Computed values

At the PBE0-D3(BJ)/SMD//B3LYP-D4 with 12 explicit outer waters level, the aqueous half-reaction [VOCl(OH)(H2O)2] + H2O + H⁺ + e⁻ ⇌ [VCl(OH)2(H2O)3] (remark: the method's mean absolute error on like measurements is 0.19 V) shows a standard reduction potential vs. SHE of 0.34 V.

At the ωB97M-V/C-PCM//B3LYP-D4 with no outer waters and a literature proton hydration energy level, the aqueous half-reaction [Cu(C2H4N4)(H2O)5]²⁺ + e⁻ ⇌ [Cu(C2H4N4)(H2O)2]⁺ + 3 H2O (ligand, in any protonation state: 3-amino-1,2,4-triazole) (remark: the same calculation in ωB97M-V/SMD missed its lab check) shows a standard reduction potential vs. SHE of 0.94 V.

According to r²SCAN-D4/SMD//B3LYP-D4 with 12 explicit outer waters, the cathodic half-reaction converting [Mo(OH)₃(H₂O)₃]⁺ to neutral [Mo(OH)₃(H₂O)₃] in aqueous media (remark: the method's mean absolute error on like measurements is 0.30 V) has a standard reduction potential vs. SHE of -0.66 V.

At the LC-ωPBE-D3(BJ)/SMD//B3LYP-D4 with no outer waters and a literature proton hydration energy level, the aqueous half-reaction [Cu(H2PO4)(H2O)5]⁺ + e⁻ ⇌ [Cu(H2PO4)(H2O)3] + 2 H2O (ligand, in any protonation state: phosphate) (remark: the same calculation in ωB97M-V/SMD missed its lab check; the method's mean absolute error on like measurements is 0.44 V) shows a standard reduction potential vs. SHE of 0.55 V.